Calculated properties

Crystal  Symmetry  Case  Theory  Remark  Result  experiment
V5CrPd2  P-4m2  -  r2SCAN meta-GGA  doubtful  magnetic moment 0.01 μB/atom  -
triclinic AlGa2B3As6  P1, triclinic  phosphorus dopant on an arsenic site (PAs) (site 5 of 6), substitution level 1/24  r2SCAN meta-GGA  -  substitution energy -0.32 eV  -
AlB2-type TiB2  -  (10-11) surface, slab thickness = 10.1 Å  DFT-LDA  -  density of states within about 0.2 eV of the Fermi level 0.317 states/eV per atom  -
triclinic In3ZnMg6Ca4  P1, triclinic  -  PET-MAD-S 1.6 (machine-learned potential)  -  transverse speed of sound in a polycrystal 2.489 km/s; elastic Debye temperature 276.4 K  -
TaVSi  Pnma  (001) surface, 7.8 Å film  HSE06 hybrid DFT  doubtful: it includes the strain energy of another functional's geometry  surface energy 3.17 J/m2  -
Ba2Ga3Sn5  P-4m2  neutral Sn vacancy (site 3 of 4), 30-atom cell  r2SCAN meta-GGA  -  density of states within about 0.4 eV of the Fermi level 0.404 states/eV per atom  -
tetragonal CuAgAuPd  P4mm, tetragonal  -  EAM (force field)  doubtful: it relaxed to a cell whose proportions differ from the given one's by over 8%  bulk modulus 141 GPa  -
MgFe6Ge6  P6/mmm  neutral Ge vacancy (site 2 of 3), 39-atom cell, from the pure elements  HSE06 hybrid DFT  doubtful: it includes the strain energy of another functional's geometry  formation energy 1.34 eV  -
monoclinic SnTiSe4  P2/c, monoclinic  tellurium dopant on a selenium site (TeSe) (next to 2 Sn and 1 Ti), with 6.25% tellurium  r2SCAN+D3(BJ)  -  lattice constant a 6.175 Å; lattice constant b 7.544 Å; lattice constant c 6.415 Å; mean distance from the doped site to its 3 nearest neighbours 2.872 Å; change in volume per atom 1.732 %  -
tetragonal CoMnV6  P4/mmm, tetragonal  -  DFT (PBEsol)  -  density of states within about 0.4 eV of the Fermi level 0.857 states/eV per atom  -
CdAt2  R-3m  -  PET-MAD-S 1.6+D3(BJ) (machine-learned potential)  -  lowest optical phonon at the zone centre (negative if imaginary) 18.40 cm⁻¹  -
orthorhombic Ni2Pt4VTa  C222, orthorhombic  -  DFT (PBEsol)  -  volume 13.8 Å³/atom  -
Sc2Se3  -  lead dopant on a scandium site (PbSc) in a sheet, substitution level 1/14  TASK  -  net spin moment of the cell 1 μB; largest spin moment on one atom 0.150 μB  -
tetragonal VRb2Cl5Br  I4mm, tetragonal  tantalum dopant on a vanadium site (Ta_V), substitution level 1/4  DFT (PBEsol)  -  density of states within about 0.4 eV of the Fermi level 0.349 states/eV per atom; spin polarisation near the Fermi level 97.27 %; net spin moment of the cell 4 μB; largest spin moment on one atom 1.244 μB  -
tetragonal CuGdOSe  P4/nmm, tetragonal  (100) surface, slab thickness = 3.9 Å  r2SCAN meta-GGA  -  magnetic moment 1.75 μB/atom  -
LuBiO4  P2/c  (010) surface, 10.8 Å film  r2SCAN meta-GGA  doubtful: the cells may differ in a second way, such as a distortion that only some of them made, so their differences needn't come from the stated change  surface energy 1.27 J/m2  -
Ge4SSe3  Cmc21  sheet, 1 layer  HLE16  -  ionization potential 5.93 eV  -
rhombohedral La8As3P3N  R-3m, rhombohedral  neutral vacant phosphorus site (VP), 30-atom supercell, referenced to the pure elements  PET-OMat-S (machine-learned potential)  -  formation energy 3.46 eV  -
rhombohedral AuCa2O2Br  R-3m, rhombohedral  -  DFT-LDA  doubtful: it includes the strain energy of another functional's geometry  formation energy -2.34 eV/atom  -
tetragonal ordered GaP0.25As0.75  P-4m2, tetragonal  neutral phosphorus-on-arsenic antisite (PAs) (site 2 of 2), 32-atom supercell, referenced to the pure elements  r2SCAN+D4  doubtful: it includes the strain energy of another functional's geometry  formation energy -0.09 eV  -
rhombohedral SrRaS2  R-3m, rhombohedral  selenium dopant on a sulfur site (SeS), substitution level 1/14  r2SCAN meta-GGA  -  calculated widest gap near the Fermi level 2.704 eV; calculated gap between filled and empty levels 2.704 eV  -
tetragonal Nb3B2  P4/mbm, tetragonal  magnesium dopant on a niobium site (MgNb) (12-fold site), substitution level 1/18  r2SCAN meta-GGA  -  substitution energy 1.51 eV  -
NbScGe  -  slab model of the (001) surface, film thickness ~7 Å, plane indexed on the ordered lattice, Sb replacing the outermost Sc atoms  HSE06 hybrid DFT  doubtful  work function 3.90 eV  -
Co2Ni3Al2  C2/m  (100) surface, 7.5 Å film  HISS  -  density of states within about 0.2 eV of the Fermi level 0.270 states/eV per atom; spin polarisation near the Fermi level -0.51 %  -
tetragonal AlZn4Pd5  P4/mmm, tetragonal  (110) surface, slab thickness = 6.6 Å  optB88-vdW  -  density of states within about 0.2 eV of the Fermi level 0.380 states/eV per atom  -
monoclinic V2Ga2O7  C2/m, monoclinic  (010) surface, slab thickness = 8.5 Å  HISS  -  magnetic moment 0.18 μB/atom  -
monoclinic Ta2CaO6  C2/m, monoclinic  neutral vacant calcium site (VCa), supercell of 36 atoms  HISS  doubtful  calculated widest gap near the Fermi level 3.157 eV  undoped Ta2CaO6 (phase not stated): band gap = 4.0 eV
rhombohedral Ga2In2N3As  R3m, rhombohedral  -  mBEEF  -  density of states within about 0.2 eV of the Fermi level 0.064 states/eV per atom  -
tetragonal TiGeSe4  I41/a, tetragonal  -  PET-MAD-S 1.6 (machine-learned potential)  -  formation energy -0.54 eV/atom  -
monoclinic RhSbSe4  C2/m, monoclinic  atomically thin sheet, 4L  HSE06+D3  -  ionization potential 5.89 eV  -
BaZrO3  I4/mcm  Ca substituting for Zr, 25% Ca  DFT (PBEsol)  -  net spin moment of the cell 2 μB; largest spin moment on one atom 0.281 μB  -
trigonal Rh3ZrY2  P-3m1, trigonal  (10-10) surface, slab thickness = 16.3 Å  PET-OMat-S (machine-learned potential)  -  surface energy 1.18 J/m2  -